{"formula": "hexagonal zirconium rhodium germanide ZrRh6Ge4", "sg": "#187", "case": "Ge-site Sn (6-fold site), 8.33% Sn", "xc": "r2SCAN", "DOS within ~0.4 eV of E_F [states/eV per atom]": 0.453}